Computed values

(101)-oriented tetragonal Sc2BiO2 surface (I4/mmm), film 3.5 angstroms in thickness by WC => DOS within ~0.2 eV of E_F 0.310 states/eV per atom